{"compound": "Mg3Au3Al2", "space_group": "P6_3/mcm", "method": "r2SCAN meta-GGA", "remark": "metallic, and in good metals electrons carry most of the heat", "Pugh's ratio B/G": 2.28, "speed of longitudinal sound waves [km/s]": 4.20, "transverse acoustic velocity [km/s]": 2.21, "vm [km/s]": 2.47, "Debye characteristic temperature [K]": 282, "minimum lattice thermal conductivity [W/m·K]": 0.70}
{"compound": "Mg5CrRh6", "space_group": "Immm", "method": "r2SCAN meta-GGA", "remark": "metallic, and in good metals electrons carry most of the heat", "Pugh's ratio B/G": 1.91, "speed of longitudinal sound waves [km/s]": 5.56, "transverse acoustic velocity [km/s]": 3.09, "vm [km/s]": 3.44, "Debye characteristic temperature [K]": 420, "minimum lattice thermal conductivity [W/m·K]": 1.1}
{"compound": "La2Pt6Al", "space_group": "P-3m1", "method": "r2SCAN meta-GGA", "remark": "metallic, and in good metals electrons carry most of the heat", "Pugh's ratio B/G": 3.23, "speed of longitudinal sound waves [km/s]": 3.87, "transverse acoustic velocity [km/s]": 1.81, "vm [km/s]": 2.04, "Debye characteristic temperature [K]": 228, "minimum lattice thermal conductivity [W/m·K]": 0.59}
{"compound": "Zr4Ir2N", "space_group": "Fd-3m", "method": "r2SCAN meta-GGA", "remark": "metallic, and in good metals electrons carry most of the heat", "Pugh's ratio B/G": 2.46, "speed of longitudinal sound waves [km/s]": 5.34, "transverse acoustic velocity [km/s]": 2.74, "vm [km/s]": 3.07, "Debye characteristic temperature [K]": 354, "minimum lattice thermal conductivity [W/m·K]": 0.91}
{"compound": "Sc(NO3)2(OH)·3H2O", "space_group": "P-1", "method": "r2SCAN+rVV10", "Pugh's ratio B/G": 2.08, "speed of longitudinal sound waves [km/s]": 4.13, "transverse acoustic velocity [km/s]": 2.24, "vm [km/s]": 2.49, "Debye characteristic temperature [K]": 351, "minimum lattice thermal conductivity [W/m·K]": 1.1}
{"compound": "GdNi2O4", "space_group": "C2/c", "method": "r2SCAN+U", "Pugh's ratio B/G": 2.40, "speed of longitudinal sound waves [km/s]": 5.97, "transverse acoustic velocity [km/s]": 3.09, "vm [km/s]": 3.46, "Debye characteristic temperature [K]": 461, "minimum lattice thermal conductivity [W/m·K]": 1.4}
{"compound": "BaSrMgS3", "space_group": "Pnma", "method": "r2SCAN+rVV10", "Pugh's ratio B/G": 1.79, "speed of longitudinal sound waves [km/s]": 4.87, "transverse acoustic velocity [km/s]": 2.75, "vm [km/s]": 3.06, "Debye characteristic temperature [K]": 308, "minimum lattice thermal conductivity [W/m·K]": 0.66}
{"compound": "rubidium polyphosphate (RbPO3)", "space_group": "P2_1/c", "method": "r2SCAN meta-GGA", "Pugh's ratio B/G": 2.02, "speed of longitudinal sound waves [km/s]": 3.87, "transverse acoustic velocity [km/s]": 2.11, "vm [km/s]": 2.36, "Debye characteristic temperature [K]": 268, "minimum lattice thermal conductivity [W/m·K]": 0.66}
{"compound": "K(HF)(H2PO4)", "space_group": "P2_1/c", "method": "r2SCAN meta-GGA", "Pugh's ratio B/G": 2.30, "speed of longitudinal sound waves [km/s]": 4.00, "transverse acoustic velocity [km/s]": 2.10, "vm [km/s]": 2.35, "Debye characteristic temperature [K]": 307, "minimum lattice thermal conductivity [W/m·K]": 0.88}
{"compound": "Nb12WAl3", "space_group": "Pmmm", "method": "r2SCAN meta-GGA", "remark": "metallic, and in good metals electrons carry most of the heat", "Pugh's ratio B/G": 2.85, "speed of longitudinal sound waves [km/s]": 5.63, "transverse acoustic velocity [km/s]": 2.75, "vm [km/s]": 3.09, "Debye characteristic temperature [K]": 354, "minimum lattice thermal conductivity [W/m·K]": 0.92}
{"compound": "YCo2Al5", "space_group": "Immm", "method": "r2SCAN meta-GGA", "remark": "metallic, and in good metals electrons carry most of the heat", "Pugh's ratio B/G": 2.01, "speed of longitudinal sound waves [km/s]": 6.35, "transverse acoustic velocity [km/s]": 3.47, "vm [km/s]": 3.87, "Debye characteristic temperature [K]": 456, "minimum lattice thermal conductivity [W/m·K]": 1.2}
{"compound": "Mg7Al", "space_group": "I4/mmm", "method": "r2SCAN meta-GGA", "remark": "metallic, and in good metals electrons carry most of the heat", "Pugh's ratio B/G": 1.71, "speed of longitudinal sound waves [km/s]": 6.38, "transverse acoustic velocity [km/s]": 3.66, "vm [km/s]": 4.07, "Debye characteristic temperature [K]": 435, "minimum lattice thermal conductivity [W/m·K]": 0.98}
{"compound": "CaZrIr4Si4", "space_group": "P4/mmm", "method": "r2SCAN meta-GGA", "remark": "metallic, and in good metals electrons carry most of the heat", "Pugh's ratio B/G": 1.72, "speed of longitudinal sound waves [km/s]": 5.62, "transverse acoustic velocity [km/s]": 3.22, "vm [km/s]": 3.57, "Debye characteristic temperature [K]": 422, "minimum lattice thermal conductivity [W/m·K]": 1.1}
{"compound": "Y2Pt2Ag", "space_group": "P4/mbm", "method": "r2SCAN meta-GGA", "remark": "metallic, and in good metals electrons carry most of the heat", "Pugh's ratio B/G": 2.99, "speed of longitudinal sound waves [km/s]": 3.82, "transverse acoustic velocity [km/s]": 1.84, "vm [km/s]": 2.07, "Debye characteristic temperature [K]": 221, "minimum lattice thermal conductivity [W/m·K]": 0.54}
{"compound": "Nb2Co3Ga", "space_group": "P6_3/mmc", "method": "r2SCAN meta-GGA", "remark": "metallic, and in good metals electrons carry most of the heat", "Pugh's ratio B/G": 2.32, "speed of longitudinal sound waves [km/s]": 5.84, "transverse acoustic velocity [km/s]": 3.05, "vm [km/s]": 3.42, "Debye characteristic temperature [K]": 425, "minimum lattice thermal conductivity [W/m·K]": 1.2}
{"compound": "manganese(II) hexacyanoosmate(II) (Mn2Os(CN)6)", "space_group": "P-31m", "method": "r2SCAN meta-GGA", "Pugh's ratio B/G": 2.38, "speed of longitudinal sound waves [km/s]": 5.53, "transverse acoustic velocity [km/s]": 2.87, "vm [km/s]": 3.21, "Debye characteristic temperature [K]": 395, "minimum lattice thermal conductivity [W/m·K]": 1.1}
{"compound": "BPSe4", "space_group": "I-4", "method": "r2SCAN meta-GGA", "Pugh's ratio B/G": 1.40, "speed of longitudinal sound waves [km/s]": 3.83, "transverse acoustic velocity [km/s]": 2.32, "vm [km/s]": 2.56, "Debye characteristic temperature [K]": 267, "minimum lattice thermal conductivity [W/m·K]": 0.58}
{"compound": "Y2AlCrO6", "space_group": "P2_1/c", "method": "r2SCAN+U", "Pugh's ratio B/G": 1.84, "speed of longitudinal sound waves [km/s]": 8.08, "transverse acoustic velocity [km/s]": 4.54, "vm [km/s]": 5.05, "Debye characteristic temperature [K]": 684, "minimum lattice thermal conductivity [W/m·K]": 2.0}
{"compound": "Mg2ZrSnO6", "space_group": "R3", "method": "r2SCAN meta-GGA", "Pugh's ratio B/G": 1.79, "speed of longitudinal sound waves [km/s]": 7.55, "transverse acoustic velocity [km/s]": 4.27, "vm [km/s]": 4.75, "Debye characteristic temperature [K]": 630, "minimum lattice thermal conductivity [W/m·K]": 1.8}
{"compound": "La8SbP3Te4", "space_group": "R-3m", "method": "r2SCAN+rVV10", "remark": "metallic, and in good metals electrons carry most of the heat", "Pugh's ratio B/G": 1.80, "speed of longitudinal sound waves [km/s]": 4.34, "transverse acoustic velocity [km/s]": 2.45, "vm [km/s]": 2.73, "Debye characteristic temperature [K]": 257, "minimum lattice thermal conductivity [W/m·K]": 0.52}
{"compound": "TbNi2B2C", "space_group": "I4/mmm", "method": "r2SCAN meta-GGA", "remark": "metallic, and in good metals electrons carry most of the heat", "Pugh's ratio B/G": 2.42, "speed of longitudinal sound waves [km/s]": 6.17, "transverse acoustic velocity [km/s]": 3.19, "vm [km/s]": 3.57, "Debye characteristic temperature [K]": 481, "minimum lattice thermal conductivity [W/m·K]": 1.4}
{"compound": "YVPd6", "space_group": "P4/mmm", "method": "r2SCAN meta-GGA", "remark": "metallic, and in good metals electrons carry most of the heat", "Pugh's ratio B/G": 2.27, "speed of longitudinal sound waves [km/s]": 4.92, "transverse acoustic velocity [km/s]": 2.60, "vm [km/s]": 2.90, "Debye characteristic temperature [K]": 344, "minimum lattice thermal conductivity [W/m·K]": 0.89}
{"compound": "BaB2S6", "space_group": "Cmce", "method": "r2SCAN meta-GGA", "Pugh's ratio B/G": 1.98, "speed of longitudinal sound waves [km/s]": 4.23, "transverse acoustic velocity [km/s]": 2.33, "vm [km/s]": 2.59, "Debye characteristic temperature [K]": 278, "minimum lattice thermal conductivity [W/m·K]": 0.64}
{"compound": "trigonal Fe3B7O13Cl boracite", "method": "r2SCAN+U", "Pugh's ratio B/G": 1.66, "speed of longitudinal sound waves [km/s]": 8.60, "transverse acoustic velocity [km/s]": 4.97, "vm [km/s]": 5.52, "Debye characteristic temperature [K]": 777, "minimum lattice thermal conductivity [W/m·K]": 2.3}